First-principles data

* olivine-type Mg2GeS4, Li-for-Mg substitution (LiMg): the study of a defect (r2SCAN, against HSE06's band edges) dopant formation energy at mid-gap 0.25 eV
* Nb3VSe6 (P6322), (0001) surface: r2SCAN+rVV10 surface formation energy 0.97 J m-2